First-principles data

Bi₂BaAs₂ (space group R3̄m)
functional: r²SCAN+rVV10
unscreened plasma energy of free electrons: 3.94 eV
least unscreened plasma energy over polarisations: 1.52 eV
lowest plasmon: 12.14 eV
sunlight absorbed by an opaque piece: 50 %
daylight through a 10 nm film: 29 %
width of hyperbolic range: 0.07 eV

Y₆GeP₂Se₃ (space group C2/m)
functional: r2SCAN meta-GGA
volume: 24 Å³/atom

CaAu5Ga2 (space group Immm)
functional: r2SCAN meta-GGA
formation energy: -0.4 eV/atom

BaPdP2O7 (space group Pnma)
functional: r²SCAN+SOC
valence spin splitting: 0.00 meV
valence spin splitting coefficient α: 0.00 eV Å
conduction spin splitting: 0.00 meV
conduction spin splitting coefficient α: 0.00 eV Å

CoSmO₃ perovskite
functional: r²SCAN+U
electron mass (along c): 0.95 m_e
electron mass (along a): 1.0 m_e
electron mass (along b): 1.7 m_e

RbCaUI6 (space group P-31c)
functional: r²SCAN+U
volume: 50 Å³/atom

Pd₃CaBa₂Sb₄ (space group P4̄m2)
functional: r²SCAN+rVV10
nearest neighbours (Pd–Sb): 2.71 Å
nearest neighbours (Ca–Sb): 2.98 Å
nearest neighbours (Ba–Sb): 3.60 Å

Ca₄Ba₅ (space group I4/mmm)
functional: r2SCAN meta-GGA
resistivity times mean free path along worst axis: 75.4 ×10⁻¹⁶ Ω m²
spin polarisation of current: 2 %

InHg₂AgSe₄ (space group I4̄2m)
functional: r²SCAN+rVV10
colour CIELAB (L*): 63
colour CIELAB (a*): -3
colour CIELAB (b*): 6
colour CIELAB (C*): 7

SnCu₈ (space group I4/mmm)
functional: r2SCAN meta-GGA
nearest neighbours (Cu–Cu): 2.47 Å
nearest neighbours (Cu–Sn): 2.65 Å

Fe₈W₃Hf (space group P3m1)
functional: r2SCAN meta-GGA
resistivity times mean free path along worst axis: 23.9 ×10⁻¹⁶ Ω m²
spin polarisation of current: -31 %

WGd₃O₆Cl₃ (space group P6₃/m)
functional: r2SCAN meta-GGA
sizes of spin moments (with spin-orbit coupling, Gd): 6.85 μB
net spin moment (with spin-orbit coupling): 20.92 μB per formula unit

BiSb₃S₆ (space group P2₁/m)
functional: r²SCAN+rVV10
bulk modulus: 34 GPa

CrNaP₂O₇ (space group P2₁/c)
functional: r²SCAN+U
shear modulus: 56.5 GPa
Young's modulus: 140 GPa
Poisson ratio: 0.24
density: 3.28 g/cm³
hydrostatic bulk modulus: 85.8 GPa
universal anisotropy index: 0.71

MnIr2Al8 (space group Immm)
functional: r2SCAN meta-GGA
mean spins with what they induce (Mn): 2.01 μB

PbNiY (space group Pnma)
functional: r2SCAN meta-GGA
elastic constant (C44): 38.3 GPa
elastic constant (C55): 47.5 GPa
elastic constant (C66): 44.2 GPa

TcCdCl₆ (space group P3̄1m)
functional: r²SCAN+rVV10
Curie Weiss temperature: -39 K

BiSn₃Ir₄Sr₂ (space group P4̄m2)
functional: r2SCAN meta-GGA
width of hyperbolic range: 0.00 eV
mean interband ε2 from 800 to 2500 nm: 39

FeOTe (space group Cmmm)
functional: r2SCAN meta-GGA
theoretical band gap with spin-orbit coupling: 0.00 eV

SrBeNpN3 (space group P21/m)
functional: r2SCAN meta-GGA
net magnetic moment: 0.0 μB/atom

Tl₃RbBr₄ (space group Cmmm)
functional: r²SCAN+rVV10
mean Bader charge (Rb): 0.83 e
mean Bader charge (Tl): 0.67 e
mean Bader charge (Br): -0.71 e

IrNi₃Ge₄ (space group Pm)
functional: r2SCAN meta-GGA
electrons per atom (filled shells, Ni 3d): 8.9
band centre from the Fermi level (filled shells, Ni 3d): -2.39 eV
electrons per atom (filled shells, Ir 5d): 8.1
band centre from the Fermi level (filled shells, Ir 5d): -3.41 eV
electrons per atom (filled shells, Ge 4s): 1.5
band centre from the Fermi level (filled shells, Ge 4s): -9.20 eV

ScLu₃O₆ (space group R3̄)
functional: r2SCAN meta-GGA
electrons per atom (filled shells, Lu 5d): 1.2
band centre from the valence band top (filled shells, Lu 5d): -2.41 eV
electrons per atom (filled shells, Lu 4f): 14
band centre from the valence band top (filled shells, Lu 4f): -1.46 eV
electrons per atom (filled shells, Sc 3d): 1.2
band centre from the valence band top (filled shells, Sc 3d): -2.41 eV

PdZrGe (space group Pnma)
functional: r2SCAN meta-GGA
elastic constant (C44): 85.7 GPa
elastic constant (C55): 82.3 GPa
elastic constant (C66): 106 GPa

Sr10CuFe4O20 (space group I4/m)
functional: r²SCAN+U
plasma frequency: 2.01 eV
rms Fermi velocity: 5.72 ×10⁵ m/s
resistivity times mean free path: 73.2 ×10⁻¹⁶ Ω m²
lowest plasma frequency: 0.42 eV
highest plasma frequency: 2.45 eV
resistivity times mean free path along best axis: 50.0 ×10⁻¹⁶ Ω m²

Cr₂PdNa₃Se₆ (space group C2/m)
functional: r2SCAN meta-GGA
electrons per atom (filled shells, Pd 4d): 8.8
band centre from the valence band top (filled shells, Pd 4d): -3.57 eV
electrons per atom (filled shells, Cr 3d): 4.7
band centre from the valence band top (filled shells, Cr 3d): -2.58 eV
electrons per atom (filled shells, Se 4p): 4.8
band centre from the valence band top (filled shells, Se 4p): -3.14 eV

InPd₂Si (space group P2₁/c)
functional: r2SCAN meta-GGA
reflectance (450 nm): 52 %
reflectance (550 nm): 54 %
reflectance (633 nm): 58 %
reflectance (650 nm): 59 %

IrRhLa₃ (space group C2/m)
functional: r2SCAN meta-GGA
elastic constant (C44): 22.9 GPa
elastic constant (C55): 18.2 GPa
elastic constant (C66): 16.1 GPa
elastic constant (C15): 2.4 GPa
elastic constant (C25): 1.2 GPa
elastic constant (C35): -5.2 GPa

SnBa₂SbO₆ (space group Fm3̄m)
functional: r2SCAN meta-GGA
elastic constant (C11): 271 GPa
elastic constant (C12): 85.7 GPa
elastic constant (C44): 84.4 GPa

CeTe₂S (space group Cmcm)
functional: r²SCAN+rVV10
nearest neighbours (Ce–S): 2.82 Å
nearest neighbours (Te–Te): 3.00 Å

Zn₃AgSr₂ (space group Fmmm)
functional: r2SCAN meta-GGA
states at the Fermi level: 0.64 per eV per atom

C₁₈H₁₃ClN₂O (space group P1̄)
functional: HSE06 hybrid DFT
theoretical least direct gap: 2.14 eV
theoretical band gap with spin-orbit coupling: 2.14 eV